Calculated properties

| Compound | Symmetry | System | Theory | Remark | Result |
|---|---|---|---|---|---|
| initially bare MgO(100) after replacing 0.7 O per nm² with S | - | 1.41 nm² cell | r²SCAN+rVV10 | - | back-bond scission count per cell 0 |
| amorphous In-Ga-Zn-O (In:Ga:Zn = 4:1:1) | - | In atom (with a share of the trapped electrons; neighbours O at 2.10, 2.12, 2.17 and 2.63 Å; nearest metal In at 2.95 Å; 3.96 Å from the defect) at interstitial H (charge -1; as a hydroxyl; nearest metals In at 2.5 Å, In at 2.7 Å, In at 2.8 Å, In at 3.2 Å and In at 3.3 Å) | r²SCAN | such values missed their lab check, which had only other elements; a learned potential made the glass; metals trap two of the electrons, and in HSE06 such forms are almost never as stable as charge +1; includes a lasting rearrangement of the glass | ¹¹⁵In quadrupolar coupling constant C_Q 182 MHz; quadrupolar asymmetry parameter ηQ 0.32 |
| zinc-blende ZnSe | #216 | P_Se, net spin 1 μB at charge 0 and 0 μB at charge -1 | r²SCAN | depends on the cell's size; such barriers missed their lab check, and real ones can be far lower | Marcus hole-capture barrier, q = -1 0.01 eV |
| a shorted capacitor of wurtzite GaN (0001) between V-ended VN(111) electrodes | - | 8 cation planes thick, rock-salt VN strained to fit the film, single domain | spin-polarized r²SCAN+rVV10 on geometries relaxed without spin | the same calculation in HSE06 missed its lab check; an interface reacted; carriers spilled into the film in r2SCAN+rVV10, so barriers and fields reflect a pinned band edge, not the interface; in GaN, electron barriers came out too high and hole barriers too low | Φn (P pointing away from the interface) -0.73 eV; conduction-band offset from the electrode Fermi level (P toward the interface) 1.46 eV; EF − EV at the interface that the polarisation points away from 3.01 eV; Schottky barrier for holes ΦBp (P toward the contact) 0.81 eV |
| the aqueous cleavage of the Si-H bond of Si(OH)-H on an edge of a ten-atom cage cut from silicon and capped with H, as on a (100) face (a cluster model of silicon) by F⁻ with NH4⁺ | - | 3 further explicit waters, etchant at 1 mol/L, its parts already together, associative path | PBE0-D3(BJ)/SMD//B3LYP-D4 | this method missed its lab check | reactant-complex free energy at 25 °C, referenced to the free reactants 9.5 kJ mol⁻¹; relative Gibbs energy of the intermediate adduct (25 °C, separated reactants taken as zero) 37.7 kJ mol⁻¹; relative Gibbs energy of TS2 (Si-H cleavage and H transfer, 25 °C, separated reactants = 0) 67.9 kJ mol⁻¹; G_rel of the product complex (25 °C, reference: infinitely separated reactants) -42.3 kJ mol⁻¹ |
| MgO2Zn | #26 | Ni_i, an ordered alloy | r²SCAN with HSE06 band edges | a lower state may be missing; an unsure finite-size correction | zero-phonon line for hole capture in charge state +1 2.43 eV; Franck–Condon shift for hole capture at charge +1 1.86 eV; classical barrier for nonradiative hole capture in charge state +1 0.04 eV |
| amorphous In-Ga-Zn-O (In:Ga:Zn = 5:1:6) | - | Zn atom (with a share of the trapped electrons; neighbours O at 2.00, 2.24 and 2.26 Å; H at 1.67 Å; nearest metal Zn at 2.46 Å; 1.67 Å from the defect) at an O vacancy with one H 2.7 Å away (charge -1; as H on metal; the missing O was bonded to 1 In and 3 Zn; the metals nearest to the vacant site are Zn at 1.6 Å, Zn at 1.8 Å, In at 2.0 Å, Zn at 2.2 Å and Zn at 3.1 Å) | r²SCAN | a learned potential made the glass; it may ionize in a larger cell; metals trap two of the electrons, and in HSE06 such forms are almost never as stable as charge +1 | defect-induced increase in the s-electron population of the atom's sphere 0.07 |
| diamond-cubic germanium | - | S_Ge–Vac_Ge complex, net spin 1 μB at charge -1 and 0 μB at charge -2 | DD-r²SCAN | less sure for a partly filled level; depends on the cell's size; from an extrapolated curve; such barriers missed their lab check, and real ones can be far lower | classical electron trapping barrier from configuration-coordinate potential energy curves, defect charge -1 before capture 0.16 eV |
| Ga-vacancy defect near the interface of a pseudomorphically strained Al0.5Ga0.5N epilayer on GaN(0001) | - | 1.6 Å into the Al0.5Ga0.5N from interface 1, the Ga face, (0001), of GaN against Al0.5Ga0.5N, at a site bonded to 4 N, Fermi level at the VBM of GaN, against α-Ga | r²SCAN | one site in one model; a broken-symmetry spin state; not checked against measurements | formation energy, charge state +1 7.40 eV |
| amorphous In-Ga oxide (In:Ga = 1:5) | - | O atom (neighbours Ga at 1.83 Å (which has 4 O), Ga at 1.86 Å (4 O), In at 2.27 Å (5 O); 3.31 Å from the defect) at an O vacancy (charge 0; the missing O was bonded to 3 Ga; nearest metals Ga at 1.7 Å, Ga at 2.2 Å, Ga at 2.2 Å, Ga at 3.4 Å and Ga at 3.5 Å), 1 eV broadening, energy scale calibrated to ZnO's measured peak | r²SCAN with half a core hole | such values missed their lab check; a learned potential made the glass; includes a lasting rearrangement of the glass | E_onset (O K-edge, σ = 0.25 Mb) 532.54 eV; E_centroid (O K-edge XAS, 528–548 eV) 538.99 eV; energy of the 1st of 4 peaks in the oxygen K-edge X-ray absorption spectrum 534.6 eV; energy of the 2nd of 4 peaks in the O K-edge XANES 536.8 eV; oxygen K-edge NEXAFS peak position (3rd peak out of 4) 540.2 eV; location of the 4th of 4 maxima in the O K-edge absorption cross-section 545.1 eV |
| (101) surface of α-cristobalite SiO2 with a single-silanol density of 4.9 nm⁻² | - | N atom (in a molecule with no bond to the surface; bonded to 3 C; accepting an H bond from O; one of 2 alike) of intact adsorbed tetramethylethylenediamine, coverage 0.61 per nm² | r²SCAN on r²SCAN+rVV10 geometries | - | ground-state Bader charge of N -1.14 e; atoms-in-molecules (AIM) charge on N with the core vacancy present and its charge counted -1.14 e; adsorbate Bader electron gain in the core-hole state (overstates charge transfer) 0.10; CLS_max − CLS_min for N 1s over like atoms (initial state) 0.07 eV |
| Ru35Ta65 in amorphous form | - | melt-quenched, atoms at rest | r²SCAN + Kubo-Greenwood on PBEsol geometries | this method missed its lab check on glasses; a learned potential made the glass | residual (temperature-independent) part of the resistivity 139 μΩ·cm |